DFT results

At the rev-vdW-DF2//r2SCAN+rVV10 level, the reaction La(C2H5)2* + F* + Zn(C2H5)2(g) → La(C2H5)3* + ZnF(C2H5)(g) at a top La atom (originally bonded to 9 F) on LaF3(0001) surface (surface unit cell of 1.33 nm²) (remark: not checked against measurements; a state may be metastable) shows a reaction energy of the ligand's uptake of 3.00 eV. At the transition-state theory on HSE06-D3(BJ)//r2SCAN+rVV10 level, the reaction OH* + MeSO3H → O3SMe* + H2O (surface group's replacement) on α-cristobalite SiO2(101) terminated by 4.9 non-geminal single silanol groups per nm² (surface cell area 1.63 nm²) (remark: not checked against measurements) shows a log10 of the rate of crossing the barrier in s⁻¹ (from the gas at 1 Torr, per free site, 200 °C) of 0.7, a log10 of the rate of crossing the barrier in s⁻¹ (from the gas at 1 Torr, per free site, 300 °C) of 0.6, a log10 of the rate of crossing the barrier in s⁻¹ (from the gas at 1 Torr, per free site, 400 °C) of 0.6, a log10 of the rate constant of crossing the barrier in s⁻¹ (from the adsorbed state, 100 °C) of -1.1, a log10 of the rate constant of crossing the barrier in s⁻¹ (from the adsorbed state, 200 °C) of 1.7 and a log10 of the rate constant of crossing the barrier in s⁻¹ (from the adsorbed state, 300 °C) of 3.6. According to r2SCAN-D4//ωB97X-D3(BJ), gaseous TaI5 (name: tantalum pentaiodide) (remark: not checked against measurements; includes a large, rough spin-orbit shift) has a vertical ionization energy of 8.18 eV. At the binary-encounter-Bethe (BEB) theory on Hartree-Fock orbitals with an ωB97M-V threshold level, gaseous SnCl3(NH2) (name: amidotrichlorotin) (remark: not checked against measurements) shows an electron-impact ionization rate coefficient (Maxwellian electrons, kT = 2 eV) of 1.9e-16 m³/s, an electron-impact ionization rate coefficient (Maxwellian electrons, kT = 3 eV) of 2.1e-15 m³/s, an electron-impact ionization rate coefficient (Maxwellian electrons, kT = 5 eV) of 1.7e-14 m³/s and an electron-impact ionization rate coefficient (Maxwellian electrons, kT = 10 eV) of 9.5e-14 m³/s. At the PBEsol (partly with r2SCAN force constants) + T-matrix level, Au on In's site in zinc-blende InP [F-43m] (charge -2) (remark: not checked against measurements; the defect's scattering is probably a little low; a weak resonance can come from the cell's size) shows a resonant phonon-scattering frequency of 1.2 THz. According to r2SCAN ΔSCF on r2SCAN+rVV10 geometries, a C atom (in C2H6Al; bonded to 3 H and Al) of the adsorbed product of the step AlMe3 → AlMe2* + Me* on bare Mo(110) (coverage 0.89 per nm²) (remark: its lab check passed, but had no case like this; the product may have lower forms) has a core-level C 1s binding energy (from the Fermi level, calibrated to one measured line) of 283.31 eV. At the HSE06 (relaxed in HSE06) level, N on O's site in amorphous Ga-Zn oxide (Ga:Zn = 5:1) (at an O site originally bonded to Ga at 1.86 Å, Ga at 1.89 Å, Ga at 1.98 Å, Fermi level at the conduction band minimum, against ½N2 and ½O2) (remark: a learned potential made the glass; not checked against measurements, and a related check on crystals missed; one site in one model; may include the glass's own relaxation) shows a formation energy (charge +1) of 6.37 eV, a formation energy (charge 0) of 4.45 eV and a formation energy (charge -1) of 2.81 eV. According to r2SCAN ΔSCF on r2SCAN+rVV10 geometries, a surface Co atom (bonded to 7 Si, and to Ti of the adsorbate; 0.5 Å below the adsorbate-free surface's top heavy atom) beside intact adsorbed TiF4 on (111)-oriented CoSi2 with a bare surface ending in the atomic planes Si, Co, Si (adsorbed at an areal density of 0.91/nm²) (remark: its lab check passed, but had no case like this) has a core-level Co 2p3/2 binding-energy shift (relative to the substrate's own line) of 0.23 eV, an initial-state part of the Co 2p3/2 shift (relative to the substrate's own line) of 0.31 eV and a final-state (screening) part of the Co 2p3/2 shift (relative to the substrate's own line) of -0.08 eV. At the r2SCAN-D4/SMD//B3LYP-D4 level, the aqueous SiF3-OSiH3 + NH3 reaction (Si–O cleavage, SiO2 cluster model) (explicit solvation by 3 further H2O, 1 mol dm⁻³ etchant, by an associative mechanism) (remark: this method missed its lab check) shows a Gibbs energy of the fourth transition state relative to the separated reactants (Si-O breaks, 25 °C) of 19.4 kJ/mol and a Gibbs energy of the product complex relative to the separated reactants (25 °C) of -4.1 kJ/mol. At the DFT-LDA level, rock salt-type GaN:Mg,Hf (25% Mg, 25% Hf, relative to all cations) (no applied stress, one SQS realization with cell contents Ga24Mg12Hf12N48) (remark: not checked against measurements) shows a lattice constant a of 4.313 Å. At the HSE06-D3(BJ)//r2SCAN+rVV10 level, the reaction O-H* + O-Zr(C5H5)(NMe2)2* → (O)2Zr(C5H5)(NMe2)* + HNMe2 (later ligand exchange; following O-H* + ZrCp(NMe2)3 → O-Zr(C5H5)(NMe2)2* + HNMe2; the grafted Zr is bonded to two O of the surface) on amorphous InGaZnO4 with 6.9×10¹⁴ OH/cm² (surface cell area 1.16 nm²) (remark: r2SCAN+rVV10 missed its lab check on barriers; a higher saddle may lie on the way; may be largely strain; one patch of a glass that a learned potential made) shows an activation barrier of 0.82 eV, a reverse barrier (from the adsorbed products) of 0.58 eV and an overall barrier (largest rise from any state to a later one, desorption included) of 1.56 eV. At the r2SCAN+rVV10 level, wurtzite GaN with Zn on 8.33% of the cation sites and Zr on 8.33% of the cation sites ((0001) film at 0% biaxial strain, one quasi-random Ga40Zn4Zr4N48 cell) shows an effective coordination number of Ga of 4.0, a mean bond length of Ga of 1.948 Å, an effective coordination number of Zn of 4.0, a mean bond length of Zn of 2.034 Å, an effective coordination number of Zr of 4.0 and a mean bond length of Zr of 2.058 Å. At the r2SCAN meta-GGA level, Hf0.5Zr0.5O2:Sc (Pca2₁, 6.25% cation-site substitution, 1.56% of O sites vacant for charge balance) ((111) film, +1% biaxial strain, Hf15Zr15Sc2O63 SQS cell, single domain, axis 1 = long axis, axis 3 ∥ P (fluorite reference)) (remark: not checked against measurements) shows an elastic constant C44 of 81 GPa, an elastic constant C55 of 72 GPa and an elastic constant C66 of 110 GPa. According to r2SCAN-D4/SMD//B3LYP-D4, Si–O bond cleavage in Si(OH)3-OPO(OH)2 (a cluster model of phosphosilicate glass) by HF2⁻ in aqueous solution (explicit solvation by 3 further H2O, 1 mol dm⁻³ etchant, by an associative mechanism) (remark: this method missed its lab check; the change with temperature is unreliable) has a log10 of the Eyring rate per bond in s⁻¹ (80 °C, 1 mol/L of etchant) of 7.9. At the rev-vdW-DF2 level, the reaction Ru(hfac)2* + O* → Ru(hfac)* + CF3C(O)2CHC(CF3)O* on Ru(0001) (hfac: hexafluoroacetylacetonate) (remark: this method puts whole depositions too far uphill) shows a reaction energy (each species adsorbed separately) of 1.62 eV. At the r2SCAN meta-GGA level, Co at the coincidence interface of Ru(0001) with bcc Ta(110) (one solute atom per 0.76 nm², matched at 6:5 surface cells, rotated by 19.5°, Ta strained by 0.2% and -1.8%) (remark: not checked against measurements; an idealized interface, with no sites tried inside the Ta) shows a segregation energy from a substitutional site in bulk Ru (negative if bound) (most stable site) of -0.29 eV. According to ωB97M-V//ωB97X-D3(BJ), the gas-phase dissociation Mn(allyl)2⁻ → Mn(allyl)⁻ + allyl (remark: not checked against measurements; a ground state's spin is unsure) has a dissociation energy at 0 K of 2.03 eV. According to CCSD(T)//ωB97X-D3(BJ), the gas-phase EI fragmentation pathway InFBr2 + e⁻ → InBr2 + F⁺ + 2e⁻ (remark: not checked against measurements) has a thermochemical threshold energy at 0 K of 21.84 eV. According to transition-state theory on r2SCAN+rVV10, the reaction Ta(NMe2)5 → Ta(NMe2)4* + NMe2* (with one of the surface's OH pulled off it and onto the Ta, so that the unit has no bond to the surface; Ta(NMe2)5 = pentakis(dimethylamido)tantalum) on amorphous HfO2 with 6.7 OH per 100 Å² of surface (1.19 nm² slab cell, gas phase at 10 Pa) (remark: this method missed its lab check on sticking probabilities; a lower, reacted state exists; one patch of a glass that a learned potential made; with estimated vibrations) has a log10 of the prefactor of the reaction from the adsorbed state in s⁻¹ (250 °C) of 13.1 and a log10 of the rate constant of the reaction from the adsorbed state in s⁻¹ (250 °C) of 2.8. At the r2SCAN+rVV10 level, the etch step CH3F(g) → CH3 (on 1 N) + F (on 1 Si) (CH3F breaking its C-F bond) on pristine (0001) facet of β-phase Si3N4 (1.50 nm² supercell) (remark: the surface is metastable, as it has a lower form; charges from the smooth valence density) shows a Bader charge of the reacting Si atom at the transition state of 3.12 e, a Bader charge of the reacting N atom at the transition state of -2.08 e, a Bader charge of the reacting C atom at the transition state of -0.01 e and a Bader charge of the reacting F atom at the transition state of -0.79 e. According to r2SCAN+rVV10, NH3 on F-capped TiN(111), one full F layer on the next layer's N sites (molecularly adsorbed at 1.08 per nm²) (remark: not checked against measurements; an idealized termination) has an adsorption energy (negative if bound) of -0.16 eV. At the CCSD(T)//ωB97X-D3(BJ) level, gaseous TiI4 (name: titanium tetraiodide) shows a vertical ionization energy of 9.19 eV. At the ωB97M-V/SMD//B3LYP-D4 level, the aqueous-phase peroxyacetic acid oxidation of the Si-H bond in a SiH2(GeH3)-H cluster representing SiGe (stepwise oxidative pathway, 1 M etchant, 3 added explicit waters) (remark: this method missed its lab check) shows a Gibbs energy barrier at 25 °C (largest rise from the reactants or any minimum reached first) of 137.8 kJ/mol, a log10 of the Eyring rate per bond in s⁻¹ (25 °C, 1 mol/L of etchant) of -11.4 and a log10 of the second-order Eyring rate constant per bond in L mol⁻¹ s⁻¹ (25 °C, dilute limit) of -11.4. At the GGA-PBEsol level, Pca2₁ ZrO2 with Ce on 12.5% of the cation sites, clustered on neighbouring sites (zero external stress, Zr28Ce4O64 periodic cell, one domain, index 1 for the long axis and 3 for the polar axis, pointing along P relative to fluorite) (remark: not checked against measurements) shows an elastic constant C11 of 337 GPa, an elastic constant C22 of 369 GPa, an elastic constant C33 of 362 GPa, an elastic constant C23 of 132 GPa, an elastic constant C13 of 118 GPa and an elastic constant C12 of 141 GPa. According to r2SCAN meta-GGA, P21/c monoclinic ZrO2 with 6.25% La and 3.12% Ti cation-site substitution and 1.56% compensating O-site vacancies (no applied stress, one SQS realization with cell contents Zr29La2TiO63) (remark: not checked against measurements) has a shortest edge of the pseudocubic cell of 5.200 Å, a middle edge of the pseudocubic cell of 5.246 Å and a longest edge of the pseudocubic cell of 5.345 Å. According to r2SCAN meta-GGA, substitutional iridium (Ir_Al) in cubic Al (aluminium) [Fm-3m] has a relaxation volume (216-site supercell) of -7.9 Å³ and a distance from the defect atom to the nearest Al atom of 2.76 Å. According to HSE06 ΔSCF on r2SCAN+rVV10 geometries, a surface O atom (bonded to 3 Ti, and to Hf of the adsorbate; 1.2 Å below the adsorbate-free surface's top heavy atom; one of 2 alike) beside the adsorbed product of the step HfCl3* → HfCl2* + Cl* (earlier: HfCl4 dissociates at its bond to Cl) on clean anatase-TiO2(101) slab (adsorbed at an areal density of 0.86/nm²) (remark: its lab check passed, but had no case like this; the product may have lower forms) has a core-level O 1s binding energy (from the vacuum level of the adsorbate-free surface, calibrated to one measured line) of 535.94 eV and a core-level O 1s binding-energy shift (relative to the substrate's own line) of 0.29 eV. According to RPBE on rescaled rev-vdW-DF2 geometries, substitutional O at the Al site 2.5 Å below the Al/Sc-terminated Al3Sc(111) surface (oxygen relaxes away from the ideal site) (remark: the same calculation in rev-vdW-DF2 missed its lab check on pure metals; metastable, as the impurity lies lower away from the site) has a substitution energy (O taken from gaseous H2O minus H2, Al returned to solid Al) of 0.64 eV and a segregation energy (from the like site 4.9 Å deep, negative if this site is favored) of -0.15 eV. According to r2SCAN ΔSCF on r2SCAN+rVV10 geometries, a C atom (in CH3AlCl; bonded to 3 H and Al) of reacted AlMeCl2 (split into CH3AlCl (on Ru) and Cl (on Al and Ru)) on bare (110) face of RuAl (adsorbed at an areal density of 1.00/nm²) (remark: not checked against measurements; other products may be lower) has a core-level C 1s binding-energy shift (relative to C bonded to 3 H and Al in gaseous AlMeCl2, after adding the adsorbate-free surface's work function) of -2.53 eV, an initial-state part of the C 1s shift (relative to C bonded to 3 H and Al in gaseous AlMeCl2, after adding the adsorbate-free surface's work function) of -0.39 eV and a final-state (screening) part of the C 1s shift (relative to C bonded to 3 H and Al in gaseous AlMeCl2, after adding the adsorbate-free surface's work function) of -2.14 eV. At the HISS level, an osmium-for-aluminum substitution (Os_Al) in corundum (aluminium oxide) (spin state with total moment 1 μB for defect charge -4 and 2 μB for defect charge -5, metastable form of the defect at charge -4) (remark: one charge is never the lowest (negative U); the same atoms are lower as another defect; an unsure charge correction; this method missed its lab check) shows a transition level above valence band (-4/-5) of 7.29 eV and a transition level below conduction band (-4/-5) of 2.15 eV. According to ωB97M-V//ωB97X-D3(BJ), gaseous CF2=CFCH=CH2 (name: 1,1,2-trifluoro-1,3-butadiene) has a C 2p share of the orbital emptied by vertical ionization of 80 %, a F 2p share of the orbital emptied by vertical ionization of 16 % and a root-mean-square radius of the orbital emptied by vertical ionization of 1.9 Å. According to ωB97M-V//r2SCAN+rVV10 with a CCSD(T) cluster correction, the etch step (*Si)2(*SiH)Si(OH) + HF(g) + HF(g) → (*Si)2(*SiH)SiF + HF(g) + H2O(g) (HF replacing OH, with a second HF as the proton's relay) on Si(100)-(2×1), with one OH and one H on each dimer, and every OH on the same side of the row (1.18 nm² cell) (remark: r2SCAN+rVV10 missed its lab check on barriers; a barrierless path may exist; a higher saddle may lie on the way; the saddle covers only a later part of the step; the saddle covers only part of the step) has a reverse barrier (from the adsorbed products) of 0.66 eV.